Simulation summary

compound	symmetry	case	method	result
La₄Cu₄As₃P	Imm2, orthorhombic	at a pressure of 6 GPa	LAK	density of states within about 0.4 eV of the Fermi level 0.578 states/eV per atom
hafnium diantimonide	Pnma, orthorhombic	-	HSE06	density of states within about 0.4 eV of the Fermi level 0.163 states/eV per atom
CrRu2MgZn	Pmmn	-	r2SCAN	density of states within about 0.4 eV of the Fermi level 0.683 states/eV per atom
RuCo2Ni2Si10	R3m	-3.6% biaxial strain in the (0001) plane	r2SCAN	density of states within about 0.4 eV of the Fermi level 0.238 states/eV per atom; energy relative to the unstrained cell 39.91 meV/atom; mean in-plane stress, positive in tension -12.79 GPa
PtPdSe₃S	P1, triclinic	-	LDA	density of states within about 0.4 eV of the Fermi level 0.221 states/eV per atom
Ir₁₂Co₂Ni	I4/m, tetragonal	ε_biax = +1.6% in the (001) plane, all other strains zero	rMS-RPBEl	density of states within about 0.4 eV of the Fermi level 1.021 states/eV per atom; spin polarisation near the Fermi level -1.54 %; largest spin moment on one atom 1.773 μB
Zr3W3C5	Cm	+2% biaxial strain in the (001) plane, other dimensions held	LAK	density of states within about 0.4 eV of the Fermi level 0.372 states/eV per atom
TaIrO₄	Pmn2₁, orthorhombic	-	PBEsol	density of states within about 0.4 eV of the Fermi level 0.365 states/eV per atom